{"formula": "FeNi2Zn", "sg": "I4/mmm", "xc": "r2SCAN", "maximum on-site magnetic moment [μB]": 3.11, "saturation magnetisation μ_0M_s [T]": 1.05, "magnitude of the spin polarization at the Fermi level [%]": 5, "energetic preference for ferromagnetism over the lowest-lying alternative ordering [meV per magnetic atom]": 70}
{"formula": "orthorhombic Cs2ZrO3", "sg": "Cmcm", "xc": "r²SCAN+rVV10", "formation energy per atom [eV per atom]": -2.62}
{"formula": "rhombohedral V7N6", "sg": "R-3", "xc": "r2SCAN", "shear modulus [GPa]": 196, "tensile modulus [GPa]": 481}
{"formula": "tetragonal Mn4VN5", "sg": "I-4", "xc": "r2SCAN", "bulk modulus K [GPa]": 140}
{"formula": "Heusler Ru2TiSn", "xc": "r2SCAN", "formation energy per atom [eV per atom]": -0.65}
{"formula": "triclinic MoSn15Ge31Si16N", "sg": "P1", "xc": "r2SCAN", "formation energy per atom [eV per atom]": 0.08}
{"formula": "hexagonal Pb2Sc7N6", "sg": "P-6m2", "xc": "r²SCAN+rVV10", "ρ [g/cm³]": 6.37, "ΔE vs. competing phases [meV per atom]": 26, "atomisation energy per atom [eV per atom]": 6.15, "N(EF) [per eV per atom]": 0.25}
{"formula": "monoclinic MgGa2S4", "sg": "C2/c", "xc": "r2SCAN", "magnetization M [Bohr magnetons per atom]": 0.00}
{"formula": "hexagonal Hf5Sb4", "sg": "P63/mcm", "xc": "r2SCAN", "shear modulus [GPa]": 45, "tensile modulus [GPa]": 121}
{"formula": "Bi5Ir3Mo12O48", "sg": "R3", "xc": "r2SCAN", "calculated band gap [eV]": 1.96}
{"formula": "trigonal Bi2W4Se5S3Br3Cl3", "sg": "P3", "case": "As_Se center", "xc": "the study of a defect (r²SCAN+rVV10, against HSE06's band edges)", "defect formation energy E_f (EF at midgap, most favorable chemical potentials) [eV]": 0.39}
{"formula": "NdCdAsO", "sg": "R-3m", "xc": "HSE06", "remark": "4f levels left out", "calculated Eg^dir [eV]": 1.50, "calculated SOC-corrected band gap [eV]": 1.29}
{"formula": "hexagonal Ba3NiC6", "sg": "P63/m", "xc": "r²SCAN+rVV10", "ρ [g/cm³]": 3.97, "ΔE vs. competing phases [meV per atom]": 65, "atomisation energy per atom [eV per atom]": 5.91}
{"formula": "orthorhombic Y3SiC", "sg": "Cmcm", "xc": "r2SCAN", "ρ [g/cm³]": 4.63, "ΔE vs. competing phases [meV per atom]": 16, "atomisation energy per atom [eV per atom]": 5.55, "N(EF) [per eV per atom]": 0.36}
{"formula": "tetragonal NiS", "sg": "P42/m", "case": "(120) surface plane, NM calculation", "xc": "r2SCAN", "γ_surf [J/m²]": 0.84}
{"formula": "rhombohedral Ra3Mo2O9", "sg": "R-3c", "xc": "r²SCAN+U", "calculated band gap [eV]": 3.17}
{"formula": "monoclinic In5Te6", "sg": "C2/m", "xc": "r²SCAN+rVV10", "cell volume per atom [Å³ per atom]": 30.4}
{"formula": "triclinic Na3H5Se4O16", "sg": "P-1", "xc": "HSE06", "calculated Eg^dir [eV]": 5.89}
{"formula": "tetragonal NaCu4Cd2ZnGa4", "sg": "P4/mbm", "case": "(221) surface plane", "xc": "r2SCAN", "γ_surf [J/m²]": 0.88}
{"formula": "triclinic Cs6SbTe5O11F7", "sg": "P-1", "xc": "r²SCAN+rVV10", "ρ [g/cm³]": 4.81, "ΔE vs. competing phases [meV per atom]": 18, "atomisation energy per atom [eV per atom]": 3.85}
{"formula": "Sc2AsSe", "sg": "R-3m", "xc": "r2SCAN", "cell volume per atom [Å³ per atom]": 20.5}
{"formula": "orthorhombic Ni3GaAlSi4", "sg": "Imm2", "case": "(031) surface plane, NM calculation", "xc": "r2SCAN", "γ_surf [J/m²]": 1.43}
{"formula": "Mg5SeS4", "sg": "R-3m", "xc": "HSE06+D3", "cell volume per atom [Å³ per atom]": 17.2}
{"formula": "triclinic Li4Mg24Zn8Hf3O40", "sg": "P1", "xc": "r2SCAN", "calculated band gap [eV]": 4.06}